Formula; Space group; System; Functional; Remark; Result
Cu25Ni2Hf5Li12 (001) surface; Amm2, No. 38; spin-restricted; DFT (r2SCAN); -; E_surf 0.39 J/m^2
Sn2BiNaTe4 (001) surface; P4/mmm, No. 123; -; r2SCAN+rVV10; -; E_surf 0.35 J/m^2
AgScC; P4/mmm, No. 123; -; DFT (r2SCAN); -; "density ρ 6.25 g/cm³; signed distance to the hull of all other phases (positive above) 29 meV/atom; cohesion energy 5.21 eV atom⁻¹"
CrReF7; C2221; -; r2SCAN+U+rVV10; -; magnetization M 0.00 μB/atom
Ba3GeSe5; I4/mcm; -; DFT (r2SCAN); -; magnetization M 0.00 μB/atom
CrPtO4; I4_1md, No. 109; -; DFT (r2SCAN); -; magnetization M 0.33 μB/atom
Be2Sb2O7; P-1, No. 2; -; DFT (r2SCAN); -; bulk elastic modulus 166 GPa
IrLuB4; Pbam, No. 55; -; DFT (r2SCAN); -; heat of formation -0.65 eV atom⁻¹
CsFeI4; Pnma; -; r2SCAN+U+rVV10; -; magnetization M 0.00 μB/atom
L12 PbPd3; -; double counting: fixed, bands: r2scan, kelvin: 600; r2SCAN+DMFT at 600 K with a fixed double counting; -; magnetic-ion contribution to the states at the poorer edge of the DMFT gap (0 if there is no gap or a wide band sets it) 0.00 %
Mg2O; R-3m, No. 166; -; DFT (r2SCAN); -; "density ρ 2.68 g/cm³; signed distance to the hull of all other phases (positive above) 177 meV/atom; cohesion energy 3.89 eV atom⁻¹; DOS(E_F) 0.16 per eV per atom"
AlMo(BO3)2; Pnn2; -; r2SCAN+DMFT at 600 K, paramagnetic; -; "largest instantaneous local magnetic moment along one axis from DMFT 2.99 μB; largest screened local moment along one axis from paramagnetic DMFT 2.90 μB"
Ni3Nb2P4; Pnma, No. 62; -; r2SCAN+rVV10; -; "density ρ 6.42 g/cm³; signed distance to the hull of all other phases (positive above) 78 meV/atom; cohesion energy 5.44 eV atom⁻¹; DOS(E_F) 0.60 per eV per atom"
MoMnSi; Pnma; -; DFT (r2SCAN); -; bulk elastic modulus 178 GPa
La2Ca3N4; Cc, No. 9; -; DFT (r2SCAN); -; magnetization M 0.00 μB/atom
CoGaTaS5; P3m1; -; r2SCAN+rVV10; the magnetic order is undecided; "site magnetic moment (max.) 0.32 μB; μ_0M 0.05 T; Fermi-level spin polarization magnitude 63 %; E(lowest non-FM order) − E(FM) 0.0 meV per magnetic atom"
stibnite Sb2S3; Pnma, No. 62; -; DD-r2SCANH with spin-orbit coupling; -; DD-r2SCANH minimum direct gap minus fundamental gap 0.09 eV
Ti5Sc3Mg4S16; R-3m, No. 166; -; DFT (r2SCAN); -; volume per atom 20.5 A^3/atom
Ga2RhV; P4/mmm, No. 123; -; DFT (r2SCAN); -; heat of formation -0.48 eV atom⁻¹
VTaC2; R-3m, No. 166; spin-restricted; DFT (r2SCAN); -; "density ρ 10.54 g/cm³; DOS(E_F) 0.382 per eV per atom"
Si3B22C4 (11-1) surface; P1, No. 1; -; DFT (r2SCAN); may be polar; E_surf 2.92 J/m^2
Fe4W2O9; Cc; -; r2SCAN+U; the magnetic order is undecided; "site magnetic moment (max.) 3.37 μB; μ_0M 0.00 T; E(lowest non-FM order) − E(FM) -31 meV per magnetic atom"
Sn2RuSc; Pbam, No. 55; -; DFT (r2SCAN); -; magnetization M 0.00 μB/atom
NiY2SiO6; P2_1/c, No. 14; -; r2SCAN+U; -; "density ρ 4.58 g/cm³; signed distance to the hull of all other phases (positive above) 87 meV/atom"
MgV3O9; C2/c; -; DFT (r2SCAN); the magnetic order is undecided; magnetization M 0.08 μB/atom
BeO; Pa-3, No. 205; -; DD-r2SCANH; -; DD-r2SCANH minimum direct gap minus fundamental gap 0.00 eV
Sn2In2S5; Cmc2_1, No. 36; -; r2SCAN+rVV10; -; "density ρ 4.97 g/cm³; signed distance to the hull of all other phases (positive above) 67 meV/atom; cohesion energy 3.66 eV atom⁻¹"
CuCrTiO4; Cm; -; r2SCAN+U; the magnetic order is undecided; magnetization M 0.00 μB/atom
Ba2Ag(PO4)2; P21/c; -; DFT (r2SCAN); -; "density ρ 4.64 g/cm³; signed distance to the hull of all other phases (positive above) 88 meV/atom; cohesion energy 5.30 eV atom⁻¹"
Ba2MoN2; P-1; -; DFT (r2SCAN); -; "site magnetic moment (max.) 0.09 μB; μ_0M 0.00 T; Fermi-level spin polarization magnitude 0.00 %"
Hf3O5; I-4m2, No. 119; -; DFT (r2SCAN); -; "density ρ 10.71 g/cm³; signed distance to the hull of all other phases (positive above) 194 meV/atom; cohesion energy 7.54 eV atom⁻¹"
Fe2Zn3SiS8; Pc, No. 7; -; DFT (r2SCAN); -; bulk elastic modulus 42 GPa